Computed values

[hybrid DFT (HSE06)] Sb2SiO5 (space group No. 36): calculated least direct gap = 4.39 eV
[r2SCAN+rVV10] Nb9O18I10 (space group No. 12): formation energy = -2.17 eV/atom
[DFT (r2SCAN)] YFeNiGeSi (space group No. 44): formation energy = -0.64 eV/atom
[hybrid DFT (HSE06)] BaHgTe2 (space group No. 26): calculated least direct gap = 1.38 eV
[DFT (r2SCAN)] Na3Rh7B6 (space group No. 22): formation energy = -0.35 eV/atom
[DFT (PBE)] NiFeP2S2 (space group No. 4): calculated least direct gap = 0.60 eV
[DFT (r2SCAN)] L21 ScCu2Al: density = 5.66 g/cm³, energy above competing phases = -34 meV/atom, cohesive energy = 4.29 eV/atom, states at Fermi level = 0.37 per eV per atom
[DFT (r2SCAN)] P2TeO7 (space group Cc): magnetic moment = 0.00 μB/atom